Calculated properties

Compound; Symmetry; measured; Theory; Result
ScPd₃Cu₂; No. 65; -; r2SCAN meta-GGA; "plasma frequency ωp 3.37 eV; root-mean-square Fermi velocity 3.97 ×10⁵ m/s; ρλ 20.1 ×10⁻¹⁶ Ω m²; minimum plasma frequency 2.83 eV; plasma frequency along the direction where it is highest 4.12 eV; figure of merit ρλ along the optimal transport axis 14.5 ×10⁻¹⁶ Ω m²"
LaPtIn6; P4/mmm; -; r2SCAN meta-GGA; "unscreened plasma energy of the conduction electrons 4.32 eV; lowest principal unscreened plasma frequency 3.65 eV; first (lowest) plasmon energy 11.88 eV; plasmonic figure of merit −ε′/ε″ at 633 nm 0.08; solar absorptance at zero transmittance 36 %; T_vis of a 10 nm film 16 %"
Ag₂BeSiS₄; No. 82; -; r2SCAN meta-GGA; "zz component of the S electric-field-gradient tensor in its principal axis system 9.92 ×10²¹ V/m²; quadrupole asymmetry parameter for sulfur 0.38; S quadrupolar coupling constant CQ (absolute value) 16.7 MHz; highest-frequency S NQR line 8.53 MHz"
Sr₂Cu₄AlSi; No. 164; -; r2SCAN meta-GGA; "elastic tensor component C11 161 GPa; elastic tensor component C12 52.7 GPa; elastic tensor component C13 17.2 GPa; elastic tensor component C33 105 GPa; elastic tensor component C44 13.5 GPa; elastic tensor component C14 -0.8 GPa"
CaHfBi2; R-3m; -; HSE06 hybrid DFT; theoretical electronic band gap Eg with SOC included 0.00 eV
CaPdSb₂; No. 63; -; r2SCAN+rVV10; "unscreened plasma energy of the conduction electrons 4.85 eV; lowest principal unscreened plasma frequency 2.59 eV; first (lowest) plasmon energy 14.02 eV; plasmonic figure of merit −ε′/ε″ at 633 nm 0.08; solar absorptance at zero transmittance 43 %; T_vis of a 10 nm film 38 %"
YZn₂Al; No. 63; -; r2SCAN meta-GGA; "wavelength at the reflectance minimum 600 nm; reflectance R(λ_dip) 40 %"
PuMoF₆; No. 12; -; r2SCAN+U; "energy above hull (E_hull) 95 meV atom⁻¹; calculated density 6.77 g/cm³"
In₅GaBi₂; No. 55; -; r2SCAN+rVV10; DOS(EF) 0.47 per eV per atom
rock-salt rubidium chloride; No. 225; band gap = 8.2 eV (NaCl type), band gap = 8.5 eV (rock salt, mostly low-temperature values); HSE06 hybrid DFT; "theoretical minimum direct band gap 6.35 eV; theoretical electronic band gap Eg with SOC included 6.31 eV"
La3IrTe2; Fddd; -; r2SCAN+rVV10; "lanthanum 5d density of states at the Fermi energy per eV per lanthanum atom 0.84; lanthanum 4f density of states at the Fermi energy per eV per lanthanum atom 0.065; iridium 5d density of states at the Fermi energy per eV per iridium atom 0.071; tellurium 5s density of states at the Fermi energy per eV per tellurium atom 0.008; tellurium 5p density of states at the Fermi energy per eV per tellurium atom 0.093"
Rb3Ag2ZnF9; P-3m1; -; r2SCAN meta-GGA; total magnetic moment per atom 0.0 Bohr magnetons per atom